DFT results

Task: estimate the DFT (r2SCAN) result for TaNbS (P4/nmm).
Answer: heat of formation -0.77 eV per atom

Q: What does DFT (r2SCAN) give for Ru3OsB8 (ruthenium osmium boride) (Pmm2)?
A: The heat of formation is -0.30 eV per atom.

Q: What does DFT (r2SCAN) give for BiTiSbO6 (P-31c)?
A: The heat of formation is -2.09 eV per atom.

Task: estimate the DFT (r2SCAN) result for Ta2Se (tantalum selenide) (P4/nmm).
Answer: heat of formation -0.53 eV per atom

Q: What does DFT (r2SCAN) give for Cs6MgC48 (cesium magnesium carbide) (P6/mmm)?
A: The heat of formation is -0.05 eV per atom.

Task: estimate the DFT (r2SCAN) result for RaSrHf2O6 (radium strontium hafnium oxide) (Cmcm).
Answer: heat of formation -3.59 eV per atom

Q: What does r2SCAN+rVV10 give for half-Heusler LuNiBi (F-43m)?
A: The heat of formation is -0.71 eV per atom.

Task: estimate the DFT (r2SCAN) result for Cs3CuAu2As2 (cesium copper gold arsenide) (C2/m).
Answer: heat of formation -0.54 eV per atom